Computed values

Task: estimate the r²SCAN result for MgPd6Bi in P4/mmm.
Answer: shear modulus 43.2 GPa, Young's modulus 118 GPa, Poisson ratio 0.36, density 11.2 g/cm³, hydrostatic bulk modulus 145 GPa and universal anisotropy index 1.5